{"formula": "Sn2SSe3", "sg": "Pm", "case": "sheet, 1 layer", "xc": "PBE+D3(BJ)", "cleavage energy Ecl [J/m²]": 0.35}
{"formula": "vanadium(IV) sulfide (VS₂)", "sg": "P-3m1", "case": "atomically thin sheet, 2L", "xc": "PBE+D3(BJ)", "cleavage energy Ecl [J/m²]": 0.65}
{"formula": "TaSiC2", "sg": "R3m", "case": "(11-20) surface, 4.8 Å film", "xc": "r²SCAN", "E_vac − EF [eV]": 4.46}
{"formula": "Sn₃GeTe₃Se", "sg": "R3m", "xc": "WC", "remark": "doubtful: it includes the strain energy of another functional's geometry", "energy of mixing ΔE_mix (reference states: Sn₃GeTe₄ and Sn₃GeSe₄, both in space group R3m) [meV/atom]": 10.50}